{"formula": "Co (cobalt)", "sg": "P6_3/mmc", "case": "free-standing 0.45 nm diameter [0001] nanowire, 6-atom repeat unit", "xc": "PBEsol", "maximum magnetic moment per atomic site [μB]": 1.94, "summed site magnetic moments Σm_i per 6-atom cell [μB]": 11.64}
{"formula": "Rh", "sg": "Fm-3m", "case": "free-standing 1.21 nm thick (110) film, 9 atomic layers, with 9.8 Cl atoms/nm² adsorbed in an ordered layer on the top face", "xc": "r2SCAN", "remark": "magnetic here, unlike the bulk, perhaps spuriously; functionals differ widely on its moments", "maximum magnetic moment per atomic site [μB]": 0.76, "min. on-site moment μ_min (negative if antiparallel to μ_max) [μB]": -0.06, "summed site magnetic moments Σm_i per 10-atom cell [μB]": 1.11}